First-principles data

Compound, Space group, Case, Method, Ionization potential (IP) [eV]
MgY₂Te₄ (magnesium yttrium telluride), C2/m, "(001) slab, film thickness 13.1 Å", HISS, 5.19
ordered NaCl₀.₈Br₀.₂, C2/m, "(110) slab, film thickness 3.8 Å", PBEsol, 6.48
HgSbP, P3m1, "(112̄0) slab, film thickness 7.7 Å", PBEsol, 4.49
Mn2GeO4, -, "(010) film, about 14 Å thick, with Mg for the outermost Mn", HSE06, 5.27
Sr5SSe4, I4/mmm, "(100) surface, 8.7 Å film", r²SCAN, 4.30
Cs4ZnAs2, R-3m, "(11-20) surface, 9.2 Å film", PBEsol, 2.53
Ge2PtS2Te2, C2/m, "sheet, 3 layers", r²SCAN, 5.74
InGa₃AsSb₃, R3m, "(112̄0) slab, film thickness 8.6 Å", HSE06, 5.02
Sb₆SeTe₈, -, "neutral Te vacancy (VTe) (site 2 of 4) in a sheet, simulation box of 30 atoms", LAK, 4.82
Be3N2, P63/mmc, "(10-10) surface, 7.4 Å film", N12-SX, 5.55
InAl2NP2, Imm2, "(100) surface, 9.4 Å film", r²SCAN, 5.70
Li₂MgZnN₂ (lithium magnesium zinc nitride), R3m, "(112̄0) slab, film thickness 8.7 Å", PBEsol, 3.73
CaAuAs (calcium gold arsenide), P6₃mc, "(112̄0) slab, film thickness 8.8 Å", HSE06, 4.47
SrNiO₃ (strontium nickel oxide), P6₃mc, "(101̄0) slab, film thickness 13.9 Å", PBEsol, 4.14
K₅H₄F, Immm, "(100) slab, film thickness 7.8 Å", LDA, 3.66
BaI₄ (barium iodide), P1̄, "(100) slab, film thickness 23.0 Å", optB88-vdW, 5.88